Compound, System, Functional, Remark, Result
short-circuited W(110)/Pca2_1-Hf0.5Zr0.5O2(001)/W(110) heterostructure, "8 cation planes thick, ordered alloy, bcc W strained to fit the film, abrupt single-domain model, polarization counted from cubic fluorite, with 1 O removed for each outermost cation at its top interface, polarized away from the top interface", LDA on r²SCAN+rVV10 geometries, the same calculation in HSE06 missed its lab check, Schottky barrier for electrons ΦBn (P away from the contact) 1.21 eV; electron Schottky barrier height with polarization pointing toward the interface 1.58 eV; Schottky barrier for holes ΦBp (P away from the contact) 2.80 eV; hole Schottky barrier height with polarization pointing toward the interface 2.42 eV
gaseous GeCl3(NMe2)⁻, "doublet, anion of: trichloro(dimethylamino)germane", ωB97X-D3(BJ), -, maximum Cl–Ge–N valence angle 101 deg
RuH(PF3)* ⟶ Ru(PF3)* + H* dissociation on the mixed Ru/Si-terminated (110) facet of RuSi (CsCl type), -, harmonic transition-state theory on r²SCAN+rVV10//rev-vdW-DF2, the same calculation in rev-vdW-DF2 missed its lab check on barriers, "200 °C forward rate constant, log10(k/s⁻¹) 6.4; 300 °C forward rate constant, log10(k/s⁻¹) 7.6; 400 °C forward rate constant, log10(k/s⁻¹) 8.5; log10 of the reverse rate constant in s⁻¹ at 300 °C, per site at unit coverages 11.8"
one added water molecule (whole or as two hydroxyls) in amorphous In-Zn oxide (In:Zn = 1:5), "at a site beside a void where it rests at charge 0 as two hydroxyls, with O bonded to Zn at 1.98 Å, Zn at 2.01 Å, In at 2.25 Å, and O bonded to Zn at 1.98 Å, In at 2.24 Å, Fermi level at the conduction band minimum, against water vapour", DFT (r2SCAN), "a learned potential made the glass; not checked against measurements, and a related check on crystals missed; without dispersion; one site in one model", "defect formation energy, q = 0 -2.00 eV"
gas-phase reaction Rh(MeCp)(chd) → Rh(MeCp) + chd, "chd: 1,3-cyclohexadiene", a collision-limit estimate on ωB97M(2)//PBE0-D3(BJ), not checked against measurements, upper-limit estimate of log10(k∞ / s⁻¹) at T = 200 °C -20.8; upper-limit estimate of log10(k∞ / s⁻¹) at T = 300 °C -13.5; upper-limit estimate of log10(k∞ / s⁻¹) at T = 400 °C -8.4
InGaZnO4 with an amorphous structure, "Zn atom (bonded to 5 O; 3.84 Å from the defect) at an O vacancy (charge +2; the missing O was bonded to 3 In and 1 Ga; nearest metals Ga at 2.1 Å, In at 2.3 Å, In at 2.4 Å, In at 2.5 Å and Zn at 3.1 Å)", LAK on r²SCAN geometries, such values missed their lab check; a learned potential made the glass; includes a lasting rearrangement of the glass, nuclear quadrupole coupling constant C_Q of ⁶⁷Zn 25.6 MHz
non-crystalline In–Ga–Zn oxide with [In]:[Ga]:[Zn] = 1:3:2, "O atom (bonded to 1 In and 2 Ga; 3.91 Å from the defect) at interstitial H (charge +1; as a hydroxyl; nearest metals Zn at 2.2 Å, Zn at 2.4 Å, Ga at 2.4 Å, Zn at 2.5 Å and Zn at 2.5 Å)", LAK on r²SCAN geometries, such values missed their lab check; a learned potential made the glass, ¹⁷O quadrupole coupling C_Q (eQV_zz/h) 4.85 MHz
gas-phase reaction Zr(iPr)Cl3 → ZrCl3 + iPr, -, ωB97M-V//PBE0-D3(BJ), not checked against measurements, "bond dissociation energy at 298 K (as an enthalpy) 258.4 kJ/mol; reaction Gibbs energy, ΔrG, at T = 298 K and p = 1 bar 206 kJ/mol; reaction Gibbs energy, ΔrG, at T = 500 K and p = 1 bar 170 kJ/mol; reaction Gibbs energy, ΔrG, at T = 700 K and p = 1 bar 134 kJ/mol"
"NH2/NH-terminated β-Si3N4(0001) (6.0 NH2/nm², 6.0 NH/nm²)", "etch step (*N)2(*NH)SiBr + HF(g) → (*N)2(*NH)SiF + HBr(g) (HF replacing Br), simulation box with 1.50 nm² in-plane area", r²SCAN+rVV10, not checked against measurements, E_ads of the reactant (negative if bound) -0.76 eV; overall reaction energy (isolated reactants to isolated products) -0.62 eV; reaction energy before product desorption (relative to isolated reactants) -0.98 eV; desorption energy of the gas-phase product 0.36 eV
BH2Cl adsorbed on Mo(110), -, detailed balance with unit sticking on optB88-vdW//rev-vdW-DF2, the same calculation in rev-vdW-DF2 missed its lab check on binding energies, "desorption rate constant at 200 °C, log10(k/s⁻¹) -10.0; desorption rate constant at 300 °C, log10(k/s⁻¹) -5.3; desorption rate constant at 400 °C, log10(k/s⁻¹) -2.0"
wurtzite AlN with Zn on 16.7% of the cation sites and Ti on 16.7% of the cation sites, "stress-free, one quasi-random Al32Zn8Ti8N48 cell", hybrid DFT (HSE06), the same calculation in r2SCAN+rVV10 missed its lab check, ε∞ (E ⊥ c) 4.97; εzz^∞ (z ∥ c) 5.21
"gallium zinc oxide (amorphous, 1 Ga per 1 Zn)", "Zn atom (bonded to 4 O; 3.30 Å from the defect) at interstitial H (charge -1; as H on metal; nearest metals Zn at 1.7 Å, Zn at 1.9 Å, Ga at 2.4 Å, Ga at 3.2 Å and Zn at 3.3 Å)", LAK on r²SCAN geometries, "such values missed their lab check; a learned potential made the glass; usually not the lowest form at this charge; the sign means little, as η is near 1", nuclear quadrupole coupling constant C_Q of ⁶⁷Zn -22.2 MHz